DFT results

According to HSE06 hybrid DFT, a P vacancy adjacent to a Cd substitutional on Ga in zinc-blende gallium(III) phosphide in No. 216 (charge +1, spin 1/2, about Cs symmetry, nucleus: P with 4 Ga at 2.36 Å, 5.79 Å from the atom with the most spin, mean of 2 alike) (remark: this charge is never the stable one; the isotropic part lacks core polarization) has a principal ³¹P hyperfine value (smallest in size) of 12.8 MHz, a principal ³¹P hyperfine value (middle in size) of 13.3 MHz and a principal ³¹P hyperfine value (largest in size) of 16.7 MHz.